{"compound": "InGa2P3", "space_group": "I-4m2", "system": "(110) in-plane biaxial strain of +2.25%", "method": "GFN1-xTB (tight binding)", "mean atomic volume [Å³ per atom]": 24}
{"compound": "Sn2CdZnO4", "space_group": "P4/mmm", "method": "AM05", "remark": "without LO-TO splitting", "ω_max(Γ) [cm-1]": 284}
{"compound": "CaSn2ZnO4", "space_group": "I4mm", "method": "vdW-DF-C09", "calculated minimum direct band gap [eV]": 1.737}
{"compound": "NaAgO", "space_group": "F-43m", "method": "GGA-PBEsol", "formation energy [eV/atom]": -0.5}
{"compound": "Ti3MoS7Se", "space_group": "P3m1", "system": "uniaxial strain ε = +3.6% along [11-20]", "method": "PBE+D3(BJ)", "⟨ε_⊥⟩ [%]": -0.944}
{"compound": "Cs2AgBiF6", "space_group": "Fm-3m", "method": "GGA-PBEsol", "mean atomic volume [Å³ per atom]": 20}
{"compound": "Co3Cu4Pt", "space_group": "P3m1", "method": "EAM (force field)", "C44 [GPa]": 45.71}
{"compound": "In5Al3N8", "space_group": "P1", "method": "r2SCAN meta-GGA", "volumetric mass density [g cm⁻³]": 5.930, "mean NN distance [Å]": 1.971, "lattice parameter a [Å]": 5.794, "b-axis length [Å]": 5.849, "cell length c [Å]": 6.752}